SCAN+rVV10 run on YAgSe2 (No. 12), -1.5% isotropic strain within the (100) plane (remark: doubtful) finished: CBM effective mass = 0.73 m_e
r²SCAN+D3(BJ) run on C10H16N2O3Se4 (No. 15) finished: CBM effective mass = 5.10 m_e
rev-vdW-DF2 run on Ge5Se2I6 (No. 12) finished: CBM effective mass = 0.42 m_e
DFT (r2SCAN) run on In4Al3Sb4As3 (No. 44) finished: CBM effective mass = 0.05 m_e
r²SCAN+D3(BJ) run on C6H8O4 (No. 1), at 4 gigapascals (remark: doubtful) finished: CBM effective mass = 2.36 m_e
DFT-PBEsol run on ordered Mg0.5Zn0.5O (No. 156), -1.5% [11-20] uniaxial strain finished: CBM effective mass = 0.25 m_e
DFT (r2SCAN) run on SnS2 (Fd-3m), +1.2% shear strain between [001] and [110] finished: CBM effective mass = 0.42 m_e
hybrid DFT (HSE06) run on cadmium gallate spinel, at 4 gigapascals finished: CBM effective mass = 0.25 m_e
DFT-PBEsol run on Na4C4P3N (No. 38) finished: CBM effective mass = 1.08 m_e
DFT (r2SCAN) run on ordered Ge0.8Sn0.2O (No. 79) finished: CBM effective mass = 0.77 m_e
WC run on LiZn2GaS4 (No. 121) finished: CBM effective mass = 0.21 m_e
TASK run on Cd7BeS6Se2 (P3m1) finished: CBM effective mass = 0.23 m_e